DFT results

compound & symmetry & functional & DOS near E_F (about ±0.2 eV) [states/eV per atom] \\
\hline
Hf5MoC4 & P-3m1 & LAK & 0.341 \\